DFT results

At the DFT-r2SCAN level, Mg4SSe2Te [Cm] (remark: doubtful) shows a directional harmonic mean hole mass ⟨1/m_h*⟩⁻¹ of 0.687 m₀.